Computed values

rhombohedral ordered W₀.₂₅Mo₀.₇₅ [R-3m], (0001) slab, 3.7 Å film | DFT (PBE) | avg. NN distance rNN: 2.465 Å | distance between the top and bottom atomic planes of the slab: 2.409 Å | minimum nearest-neighbour distance: 2.300 Å